a-SiO₂ (4.1 F/nm²), etch step (*O)3SiF + HF(g) + HF(g) → (*O)2SiF2 + *OH + HF(g) (HF breaking the Si-O back bond, with a second HF as the proton's relay), at the Si that starts bonded to F at 1.56, O at 1.61, O at 1.62 and O at 1.64 Å, whose 1.64 Å bond breaks, 1.45 nm² cell by r2SCAN+rVV10 (remark: one edge is a state of the slab's back; one patch of a glass that a learned potential made; one site of one small amorphous model; the surface is metastable, as it has a lower form) -> slab HOMO energy vs. vacuum before the reaction step -8.85 eV, pre-reaction lowest unoccupied energy level of the slab with respect to vacuum -2.36 eV, E_HOMO of the reacted slab (E_vac = 0, any gas product removed) -8.92 eV
Ge(111), with one H on each top Ge atom, etch step (*Ge)GeCl3 + H2O(g) → *GeH + GeCl3(OH)(g) (H2O breaking the last Ge-Ge back bond), 1.25 nm² cell by r2SCAN+rVV10 (remark: its k-points omit Γ, so the gap may be too wide) -> slab HOMO energy vs. vacuum before the reaction step -5.34 eV, pre-reaction lowest unoccupied energy level of the slab with respect to vacuum -3.85 eV, E_HOMO of the reacted slab (E_vac = 0, any gas product removed) -4.69 eV
Si(100)-(2×1), with one H on each dimer atom, etch step H(g) → H (on the site's neighbour Si), with the surface's Si-Si parted (the first reaction of H• near the Si-Si back bond of (*Si)2(*SiH)SiH; biaxially strained by +2%), 1.23 nm² cell by r2SCAN+rVV10 (remark: its k-points omit Γ, so the gap may be too wide) -> slab HOMO energy vs. vacuum before the reaction step -5.44 eV, pre-reaction lowest unoccupied energy level of the slab with respect to vacuum -3.79 eV